Computed values

amorphous (In2O3)0.538(MgO)0.462
functional: r2SCAN+rVV10
remark: a learned potential made the glass
Born effective charge averaged over In atoms: 3.18 e
Born effective charge averaged over Mg atoms: 2.06 e
Born effective charge averaged over O atoms: -2.10 e

amorphous Si80Mg20 oxynitride with 16% N
functional: r2SCAN+rVV10
remark: a learned potential made the glass
Born effective charge averaged over Mg atoms: 2.03 e
Born effective charge averaged over N atoms: -2.02 e
Born effective charge averaged over O atoms: -1.72 e
Born effective charge averaged over Si atoms: 3.15 e

amorphous Si51B25Zr24 oxynitride with 24% N
functional: r2SCAN+rVV10
remark: a learned potential made the glass
Born effective charge averaged over B atoms: 2.21 e
Born effective charge averaged over N atoms: -2.24 e
Born effective charge averaged over O atoms: -1.95 e
Born effective charge averaged over Si atoms: 3.37 e
Born effective charge averaged over Zr atoms: 4.56 e

amorphous (SiO2)0.64(ZnO)0.24(TiO2)0.12
functional: r2SCAN+rVV10
remark: a learned potential made the glass
Born effective charge averaged over O atoms: -1.76 e
Born effective charge averaged over Si atoms: 3.32 e
Born effective charge averaged over Ti atoms: 3.99 e
Born effective charge averaged over Zn atoms: 2.02 e